First-principles data

PET-MAD-S 1.6 (machine-learned potential) gives Nb6GaSn (Pm-3) a mean atomic volume of 18.0 Å³ per atom. HSE gives orthorhombic Ru2W3Ta3 (Immm, No. 71) a mean atomic volume of 16.0 Å³ per atom.